First-principles data

When CrMn2Ni (Fm-3m) is calculated with DFT (PBEsol) (remark: doubtful), the net moment is 1.02 μB per atom.